Pnma BaBr2(101) with a P-3m1 CaZn2As2(10-11) overlayer by r2SCAN+rVV10 with HSE06 band edges -> VBO (CaZn2As2 relative to BaBr2) 3.47 eV, CBO (CaZn2As2 relative to BaBr2) -0.51 eV
F-43m AlSb(110) on P-4m2 InGaSb2(100) [zincblende (110)], fit 2 by r2SCAN+rVV10 with HSE06 band edges (remark: not checked against measurements) -> VBO (AlSb relative to InGaSb2) -0.63 eV, CBO (AlSb relative to InGaSb2) 0.81 eV
F-43m GaAs(110) on Pm-3m SrTiO3(110) by r2SCAN+rVV10 with HSE06 band edges -> VBO (GaAs relative to SrTiO3) 3.16 eV, CBO (GaAs relative to SrTiO3) 1.13 eV [experiment: the interface of GaAs with SrTiO3: valence band offset 2.5 eV (GaAs's edge is the higher, film, oxide grown by MBE, XPS), conduction band offset 0.6 eV (GaAs's edge is the higher, film, (001) face, 298 K, type-II; from measured valence offset and band gaps; p-GaAs, XPS)]
Fd-3m Ge(111) on P-3m1 Sm2O2S(0001) by r2SCAN+rVV10 with HSE06 band edges (remark: 4f levels left out) -> VBO (Ge relative to Sm2O2S) 1.39 eV, CBO (Ge relative to Sm2O2S) -1.87 eV